DFT results

Fm-3m Cu(100) on F-43m VFeSb(100); r²SCAN+rVV10 (remark: this method failed a lab check: work of separation); work of separation (WoS) 2.87 J m⁻²
face-centered cubic Al(110)/tetragonal AlGaAs2(100) [zincblende (110)] junction; r²SCAN+rVV10; closest atomic contact across the interface 2.49 Å; interfacial dipole -0.412 eV
MgI2/GeI2 bilayer; HSE06 with r²SCAN's spin-orbit shift; calculated band gap Eg of the bottom layer 2.66 eV; calculated band gap Eg of the top layer 4.25 eV
Pnma TiSi(001) on Fm-3m Co2MnSn(111); r²SCAN+rVV10; work of separation (WoS) 4.73 J m⁻²; closest atomic contact across the interface 2.14 Å; contact potential difference -0.170 eV
Hg0.25Mg0.75S0.375Se0.3125Te0.3125/In0.1875Al0.8125As0.375Sb0.625 on GaSb(110); HSE06 with spin–orbit coupling (remark: this method failed a lab check: barrier for electrons); ΔEc (second layer relative to the first layer) 0.821 eV
Fd-3m LuIr2(111) on Fm-3m Cu(111), fit 2; r²SCAN+rVV10; work of separation (WoS) 3.62 J m⁻²; closest atomic contact across the interface 2.56 Å; contact potential difference 0.551 eV
tetragonal SrNb4O6(001)/hexagonal CaIn2P2(10-10) contact; r²SCAN+rVV10 with HSE06 band edges (remark: this method failed a lab check: a barrier's change between two metals on one substrate); electron barrier height 1.10 eV; hole barrier height 0.0440 eV
rhombohedral CaPtF6(01-12)/tetragonal InGaP2(100) [zincblende (110)] junction; r²SCAN+rVV10; work of separation (WoS) 0.550 J m⁻²; closest atomic contact across the interface 2.29 Å; interfacial dipole -0.00477 eV
monoclinic NdPO4(001)/scheelite HfGeO4(112) junction; r²SCAN+rVV10; work of separation (WoS) 1.87 J m⁻²; closest atomic contact across the interface 1.92 Å; interfacial dipole -0.571 eV
TlIn3Se4 in I422; an estimate of the branch point (r²SCAN); branch-point energy relative to the valence band maximum 0.20 eV
Ge(TeO3)2 in P21/c; DFT (r2SCAN); formation energy -1.32 eV per atom
P63/mmc V2AlC(0001) on P42/mmc PtS(101); r²SCAN+rVV10 (remark: this method failed a lab check: work of separation); work of separation (WoS) 3.65 J m⁻²